DFT results

DFT (r2SCAN) gives AuPdTi (#107) (-1.5% (110) biaxial strain, out-of-plane dimension fixed) a lowest zone-centre optic mode frequency (negative when imaginary) of 135.3 cm^-1.

r2SCAN+D3(BJ) gives PtSnTiSe6 (#8) a lowest zone-centre optic mode frequency (negative when imaginary) of 38.98 cm^-1.

optPBE-vdW predicts that AlZn2AuTe4 (#121) has a lowest zone-centre optic mode frequency (negative when imaginary) of 27.13 cm^-1.

CHGNet 0.3.0 (machine-learned potential) gives In7PAs6 (R3m) (at 4 GPa) (remark: doubtful: it relaxed to a cell whose proportions differ from the given one's by over 8%) a lowest zone-centre optic mode frequency (negative when imaginary) of -27.12 cm^-1.

DFT (r2SCAN) gives In2GaAlP4 (Cm) (-3.6% biaxial strain in the (100) plane) a lowest zone-centre optic mode frequency (negative when imaginary) of 58.68 cm^-1, a mean clamped-ion dielectric constant of 8.842 and a static refractive index n(0) averaged over directions of 2.974.

DFT (PBEsol) gives Sc4CS3 (#139) a lowest zone-centre optic mode frequency (negative when imaginary) of 120.6 cm^-1, an e-ph resistivity at 300 K (I ∥ ab) of 24.00 μΩ·cm, a c-axis resistivity due to electron-phonon scattering at 300 K of 36.30 μΩ·cm, an e-ph coupling constant of 0.445 and an electronic mean free path at T = 300 K of 5.803 nm.

vdW-DF2 gives MgZn3Se2Te2 (P3m1) (-3.6% biaxial strain in the (0001) plane) a lowest zone-centre optic mode frequency (negative when imaginary) of 28.37 cm^-1.

DFT (PBEsol) predicts that ordered Mg0.5Zn0.5Te (#115) (biaxially strained by +1.5% in the (100) plane) has a lowest zone-centre optic mode frequency (negative when imaginary) of 51.59 cm^-1.

hybrid DFT (HSE06) predicts that HfPdCu4 (F-43m) has a lowest zone-centre optic mode frequency (negative when imaginary) of 98.84 cm^-1.

DFT (LDA) gives YSc2N3 (#164) a lowest zone-centre optic mode frequency (negative when imaginary) of 157.3 cm^-1.

hybrid DFT (HSE06) predicts that In2ZnBaGe (#44) has a lowest zone-centre optic mode frequency (negative when imaginary) of -36.04 cm^-1.

DFT (r2SCAN) gives Ti2Ba3S6 (#139) (biaxially strained by +1% in the (001) plane) (remark: doubtful: the k-mesh, or the interpolation on it, may be too coarse) a lowest zone-centre optic mode frequency (negative when imaginary) of -124.3 cm^-1.

DFT (r2SCAN) gives Hg2Zn2SeTe3 (#156) (biaxially strained by -0.8% in the (10-10) plane) a lowest zone-centre optic mode frequency (negative when imaginary) of 18.17 cm^-1.

SevenNet-0 (machine-learned potential) predicts that CuRu4Nb3 (#139) has a lowest zone-centre optic mode frequency (negative when imaginary) of 59.76 cm^-1.

DFT (r2SCAN) predicts that Pd2CuSn4 (R-3m) (+5.4% shear strain between [0001] and [1-100]) has a lowest zone-centre optic mode frequency (negative when imaginary) of 46.99 cm^-1.

PET-OMat-S (machine-learned potential) predicts that SrCa2LaIr (P4/mmm) has a lowest zone-centre optic mode frequency (negative when imaginary) of 53.64 cm^-1.